Computed values

formula	space group	theory	result
tetragonal Ir4ScTi3	P4/mmm, #123	DFT-r2SCAN	EFG Vzz (Ir) 6.11 ×10²¹ V/m²; electric field gradient asymmetry η at the iridium nucleus 0.78
tetragonal Ge2IrLaZn	I-4m2, #119	DFT-r2SCAN	EFG Vzz (Ir) -7.84 ×10²¹ V/m²; electric field gradient asymmetry η at the iridium nucleus 0.00
tetragonal Pt2YZn9	I4_1/amd, #141	DFT-r2SCAN	EFG Vzz (Pt) 10.3 ×10²¹ V/m²; electric field gradient asymmetry η at the platinum nucleus 0.66
monoclinic Au3Cu6Pt	P2_1/m, #11	DFT-r2SCAN	EFG Vzz (Pt) -1.88 ×10²¹ V/m²; electric field gradient asymmetry η at the platinum nucleus 0.71
tetragonal Au8Pt	I4/mmm, #139	DFT-r2SCAN	EFG Vzz (Pt) 0.73 ×10²¹ V/m²; electric field gradient asymmetry η at the platinum nucleus 0.00
Ca6Al2O	C2/m	DFT-r2SCAN	EFG Vzz (Al) 2.05 ×10²¹ V/m²; absolute value of eQV_zz/h at the aluminum nucleus 7.26 MHz; highest-frequency Al NQR line 2.18 MHz; EFG Vzz (O) -1.00 ×10²¹ V/m²
rhombohedral AuBaCaPd	R3m, #160	DFT-r2SCAN	EFG Vzz (Pd) -0.04 ×10²¹ V/m²; EFG Vzz (Au) 6.25 ×10²¹ V/m²; electric field gradient asymmetry η at the gold nucleus 0.00; absolute value of eQV_zz/h at the gold nucleus 82.6 MHz
SrYAl	Cmcm	DFT-r2SCAN	EFG Vzz (Al) -1.21 ×10²¹ V/m²; electric field gradient asymmetry η at the aluminum nucleus 0.40; absolute value of eQV_zz/h at the aluminum nucleus 4.30 MHz; highest-frequency Al NQR line 1.25 MHz
L12 HfPt3	Pm-3m	DFT-r2SCAN	EFG Vzz (Pt) -9.77 ×10²¹ V/m²; electric field gradient asymmetry η at the platinum nucleus 0.00
orthorhombic GaIrRuSc	Pmmm, #47	DFT-r2SCAN	EFG Vzz (Ir) 15.4 ×10²¹ V/m²; electric field gradient asymmetry η at the iridium nucleus 1; absolute value of eQV_zz/h at the iridium nucleus 305 MHz; highest-frequency Ir NQR line 176 MHz
orthorhombic IrPt5Ti2	Pbam, #55	DFT-r2SCAN	EFG Vzz (Ir) -5.45 ×10²¹ V/m²; electric field gradient asymmetry η at the iridium nucleus 0.18
monoclinic Al2Cl8Hg	C2/c, #15	r²SCAN+rVV10	EFG Vzz (Hg) -4.48 ×10²¹ V/m²; electric field gradient asymmetry η at the mercury nucleus 0.16; absolute value of eQV_zz/h at the mercury nucleus 41.9 MHz; highest-frequency Hg NQR line 21.1 MHz
hexagonal In3IrMg3Rh2	P-62m, #189	DFT-r2SCAN	EFG Vzz (Ir) -2.67 ×10²¹ V/m²; electric field gradient asymmetry η at the iridium nucleus 0.00
MgPtSi	Pnma	DFT-r2SCAN	EFG Vzz (Pt) 23.1 ×10²¹ V/m²; electric field gradient asymmetry η at the platinum nucleus 0.29
CaPtAuAl5	Imm2	DFT-r2SCAN	EFG Vzz (Pt) -3.07 ×10²¹ V/m²; electric field gradient asymmetry η at the platinum nucleus 0.58
orthorhombic Pt2ScTi	Pmma, #51	DFT-r2SCAN	EFG Vzz (Pt) 13.4 ×10²¹ V/m²; electric field gradient asymmetry η at the platinum nucleus 0.82